Computed values

- SnGe3S4 (Pm): rev-vdW-DF2 crystal density 4.414 g/cm³, ⟨dNN⟩ 2.481 Å, length of lattice vector a 4.309 Å, unit cell dimension b 3.765 Å, lattice constant c 10.78 Å, conventional unit cell angle β 90.17 °